Simulation summary

Crystal, Symmetry, Case, Theory, Calculated energy band gap [eV], experiment
barium tantalum oxide (BaTaO₂), "C2/m, no. 12", -, HSE12, 0.00, -
ordered GaP₀.₅As₀.₃₇₅Sb₀.₁₂₅, "P3m1, no. 156", +1% strain applied along the [11-20] axis, HSE06, 0.30, -
C, "R-3m, no. 166", -, HSE06, 0.00, C (phase not stated): band gap = 5.47 eV (indirect)
B₄NP₂As, "Pm, no. 6", -, HSE06, 0.96, -
francium silver bromide (Fr₂AgBr₆), "Fm-3m, no. 225", -, rSCAN, 0.00, -
L12 Fe₃Ga, -, +2% strain applied along the [110] axis, HSE06, 0.00, -
AsInS₂, "R3m, no. 160", -, TPSSh, 0.89, -
titanium aluminum carbide (Ti₃AlC₂), "P6₃/mmc, no. 194", applied [1-100]–[0001] shear of +1.5%, HSE03, 0.00, "unstrained Ti3AlC2 (MAX phase, P63/mmc): band gap = 0 eV (a metal, no gap)"